Computed values

| formula | space group | case | functional | remark | result | measured |
|---|---|---|---|---|---|---|
| LiScSTe | Pmm2 | ε<sub>biax</sub> = -2% in the (001) plane | PET-OMat-S (machine-learned potential) | without LO-TO splitting | highest zone-center phonon frequency 414 cm⁻¹ | - |
| CuAu-ordered In<sub>0.5</sub>Ga<sub>0.5</sub>P | P-4m2 | - | PBE | - | volume 24 Å³ per atom | - |
| Mn<sub>6</sub>IrPd | P-6m2 | - | r2SCAN | - | density of states within about 0.2 eV of the Fermi level 0.765 states/eV per atom | - |
| Cd<sub>5</sub>Pb<sub>3</sub>Te<sub>8</sub> | Cm | - | PBE | - | formation energy -0.4 eV per atom | - |
| Mn<sub>2</sub>FeNi | P4/mmm | - | PBEsol | - | density of states within about 0.2 eV of the Fermi level 0.985 states/eV per atom; mean Fermi velocity 2.354 10⁵ m/s; spin polarisation near the Fermi level 28.63 %; largest spin moment on one atom 2.800 μB | - |
| ordered In<sub>0.5</sub>Al<sub>0.5</sub>N | Pna2<sub>1</sub> | - | LDA | - | calculated smallest direct gap 1.586 eV | In0.5Al0.5N (alloy, wurtzite, P63mc): optical gap 2.56 eV (film, sputtered on sapphire, degenerate n-type 10^20-10^21 cm-3, Burstein-Moss shifted) |
| ordered Ge<sub>0.25</sub>Si<sub>0.75</sub>O<sub>2</sub> | P3 | - | rigid-ion Morse (force field) | - | volume 18 Å³ per atom | - |
| Sr2VFeO5 | Fmm2 | - | PBE+U | - | formation energy -2.6 eV per atom | - |
| ZrWMo<sub>2</sub>S<sub>8</sub> | Pmm2 | - | GFN1-xTB (tight binding) | doubtful: it relaxed to a cell whose proportions differ from the given one's by over 8% | bulk modulus 54 GPa | - |
| Pb<sub>2</sub>SnTiO<sub>6</sub> | Fm-3m | - | PBE | - | mean electron effective mass 0.28 electron masses | - |
| ordered In<sub>0.75</sub>Ga<sub>0.25</sub>P<sub>0.25</sub>Sb<sub>0.5</sub>As<sub>0.25</sub> | Pmm2 | -3% strain applied along the [001] axis | PBEsol | - | longest distance from Ga to its first shell of neighbours 2.612 Å; mean transverse strain 1.098 % | - |
| ordered W<sub>0.25</sub>Mo<sub>0.75</sub>Se<sub>0.25</sub>Te<sub>1.75</sub> | P3m1 | - | rev-vdW-DF2 | - | lattice constant a 3.505 Å; lattice constant c 27.89 Å; density 8.080 g/cm³; mean distance to the nearest neighbour 2.703 Å | - |